Computed values

With DFT-r2SCAN, we obtain for FeIr4Ga3 in P4/mmm a nearest-neighbour bond length d(Ir–Ga) of 2.61 Å and a nearest-neighbour bond length d(Fe–Ir) of 2.62 Å.

Calculations on MnNa2O8SrV2 in P21/c, No. 14 with r2SCAN+U yield a nearest-neighbour bond length d(V–O) of 1.68 Å, a nearest-neighbour bond length d(Mn–O) of 2.09 Å, a nearest-neighbour bond length d(Na–O) of 2.27 Å and a nearest-neighbour bond length d(Sr–O) of 2.53 Å.

With DFT-r2SCAN, we obtain for AlCa2Cu3Zn4 in P-4m2, No. 115 a nearest-neighbour bond length d(Cu–Zn) of 2.43 Å, a nearest-neighbour bond length d(Zn–Al) of 2.52 Å and a nearest-neighbour bond length d(Ca–Zn) of 3.13 Å.

With DFT-r2SCAN, we obtain for Sc2ZrSn in P4/mmm a nearest-neighbour bond length d(Sc–Sn) of 3.18 Å and a nearest-neighbour bond length d(Sc–Zr) of 3.18 Å.

Calculations on NiSiZr2 in P21/m, No. 11 with DFT-r2SCAN yield a nearest-neighbour bond length d(Ni–Si) of 2.36 Å and a nearest-neighbour bond length d(Zr–Ni) of 2.65 Å.

Calculations on MnFe4Ru in F-43m with DFT-r2SCAN yield a shortest Fe–Fe distance of 2.36 Å, a nearest-neighbour bond length d(Fe–Ru) of 2.79 Å and a nearest-neighbour bond length d(Mn–Fe) of 2.79 Å.

With DFT-r2SCAN, we obtain for CuInMg2S4 in I-42m, No. 121 a nearest-neighbour bond length d(Cu–S) of 2.33 Å, a nearest-neighbour bond length d(Mg–S) of 2.44 Å and a nearest-neighbour bond length d(In–S) of 2.48 Å.

Calculations on RbSeF6 in R-3m with DFT-r2SCAN yield a nearest-neighbour bond length d(Se–F) of 1.83 Å and a nearest-neighbour bond length d(Rb–F) of 2.97 Å.

Calculations on AsSbSn in Imm2, No. 44 with r2SCAN+rVV10 yield a nearest-neighbour bond length d(Sn–As) of 2.71 Å and a shortest Sb–Sb distance of 2.86 Å.

With r2SCAN+rVV10, we obtain for C12H24INaO6 in R-3 a nearest-neighbour bond length d(H–C) of 1.09 Å, a nearest-neighbour bond length d(C–O) of 1.43 Å, a nearest-neighbour bond length d(Na–O) of 2.32 Å and a nearest-neighbour bond length d(H–I) of 3.33 Å.

With DFT-r2SCAN, we obtain for ILi2O6Tl in R3, No. 146 a nearest-neighbour bond length d(I–O) of 1.87 Å, a nearest-neighbour bond length d(Li–O) of 1.95 Å and a nearest-neighbour bond length d(Tl–O) of 2.19 Å.

With DFT-r2SCAN, we obtain for Ge4MnPt3Sr2 in P-4m2, No. 115 a nearest-neighbour bond length d(Pt–Ge) of 2.52 Å, a nearest-neighbour bond length d(Mn–Ge) of 2.57 Å and a nearest-neighbour bond length d(Sr–Ge) of 3.34 Å.

Calculations on Ba2Si5Sr2Zn3 in P-6m2, No. 187 with DFT-r2SCAN yield a shortest Si–Si distance of 2.46 Å, a nearest-neighbour bond length d(Zn–Si) of 2.46 Å, a nearest-neighbour bond length d(Sr–Si) of 3.33 Å and a nearest-neighbour bond length d(Ba–Zn) of 3.50 Å.

Calculations on Ag3Ca7N2 in Cmmm, No. 65 with DFT-r2SCAN yield a nearest-neighbour bond length d(Ca–N) of 2.33 Å, a shortest Ag–Ag distance of 3.05 Å and a nearest-neighbour bond length d(Ca–Ag) of 3.25 Å.

With r2SCAN+rVV10, we obtain for Se2SrTe in Pmn21, No. 31 a nearest-neighbour bond length d(Te–Se) of 2.65 Å and a nearest-neighbour bond length d(Sr–Se) of 3.11 Å.

Calculations on BCoMo in Pnma, No. 62 with DFT-r2SCAN yield a nearest-neighbour bond length d(Co–B) of 2.06 Å and a nearest-neighbour bond length d(Mo–B) of 2.37 Å.